third oxidation transition state of the Ga-P bond in the GaP model cluster Ga(OH)₂(H₂O)-PH₂ with aqueous H₂O₂, 6 further explicit waters, etchant at 1 mol/L, multistep oxidation; at this point: P-O forms, Ga-P breaks, O-O breaks and H transfer
functional: ωB97M-V/SMD//B3LYP-D4
remark: probably too high, as this functional overestimates saddles with a long O-O bond
Wiberg index of the scissile Ga–P bond to the leaving group: 0.20
IAO net charge q(Ga) of the central atom: 1.30 e
IAO charge on the leaving P: 0.39 e